Computed values

When AgInTe2(001) (I-42d) covered by Au(100) (Fm-3m) is calculated with r2SCAN+rVV10 (remark: this method failed a lab check: work of separation), the work of separation is 1.52 J m-2. When Fm-3m Al(100) on I4/mmm Ba3In2O6(001) is calculated with r2SCAN+rVV10 (remark: this method failed a lab check: work of separation), the work of separation is 1.58 J m-2. We ran r2SCAN+rVV10 on Pd4S(100) (P-42_1c) covered by Sn(100) (I4_1/amd), coincidence cell 2 and found that its work of separation is 2.99 J m-2, its minimum atom–atom distance between film and substrate is 2.56 Å and its Φ(Sn) − Φ(Pd4S) is -0.782 eV. We ran r2SCAN+rVV10 on LuTaO4(010) (P2/c) covered by TeO2(110) (P4_12_12) and found that its work of separation is 0.568 J m-2, its minimum atom–atom distance between film and substrate is 2.16 Å and its dipole-induced potential shift at the interface is -1.36 eV. We ran r2SCAN+rVV10 on TiO2(110) (P4_2/mnm) covered by BaAl2Te4(100) (P4/nbm) and found that its work of separation is 0.242 J m-2, its minimum atom–atom distance between film and substrate is 2.89 Å and its dipole-induced potential shift at the interface is 0.239 eV. We ran r2SCAN+rVV10 on La2O3(0001) (P-3m1) covered by V(110) (Im-3m) (remark: this method failed a lab check: work of separation) and found that its work of separation is 1.99 J m-2. We ran r2SCAN+rVV10 on I4/m Ti4O5(101) on P-31m BaSb2O6(10-11) (remark: this method failed a lab check: work of separation) and found that its work of separation is 4.13 J m-2. We ran r2SCAN+rVV10 on Ho(0001) (P6_3/mmc) covered by Pt(111) (Fm-3m) and found that its work of separation is 5.46 J m-2, its minimum atom–atom distance between film and substrate is 2.61 Å and its Φ(Pt) − Φ(Ho) is 2.53 eV. When Bi2O2Te(112) (I4/mmm) covered by Mo2B(101) (I4/mcm) is calculated with r2SCAN+rVV10 (remark: this method failed a lab check: work of separation), the work of separation is 2.51 J m-2. We ran r2SCAN+rVV10 on P63mc InN(11-20) on Pna21 BiInO3(110) and found that its work of separation is 1.27 J m-2, its minimum atom–atom distance between film and substrate is 2.09 Å and its dipole-induced potential shift at the interface is -0.0412 eV. We ran r2SCAN+rVV10 on Ca2Nb2O7(110) (Fd-3m) covered by ZrO2(100) (P4_2/nmc) and found that its work of separation is 1.68 J m-2, its minimum atom–atom distance between film and substrate is 1.87 Å and its dipole-induced potential shift at the interface is -0.244 eV. When Mo(110) on TaN-ended Ta2N(−12−11) (ε-Fe2N structure) is calculated with r2SCAN+rVV10, the work of separation is 4.60 J m-2, the adhesion work (no more than twice the surface energy of the metal) is 4.60 J m-2, the angle of contact is 68.7 degrees and the metal–substrate distance is 2.28 Å. We ran r2SCAN+rVV10 on Fm-3m Ca(110) on R-3 Zn2SiO4(11-20) (remark: this method failed a lab check: work of separation) and found that its work of separation is 2.94 J m-2. We ran r2SCAN+rVV10 on LiPb(11-20) (R-3m) covered by LaNi2(110) (Fd-3m) and found that its work of separation is 1.78 J m-2, its minimum atom–atom distance between film and substrate is 2.57 Å and its Φ(LaNi2) − Φ(LiPb) is -1.15 eV. When Fm-3m Cu(100) on P-4m2 HgCdTe2(001) [zincblende (100)] is calculated with r2SCAN+rVV10 (remark: this method failed a lab check: work of separation), the work of separation is 1.14 J m-2. When Pt2Si(101) (I4/mmm) covered by Ir2Si(001) (Pnma) is calculated with r2SCAN+rVV10, the work of separation is 2.92 J m-2, the minimum atom–atom distance between film and substrate is 2.35 Å and the Φ(Ir2Si) − Φ(Pt2Si) is 0.0383 eV.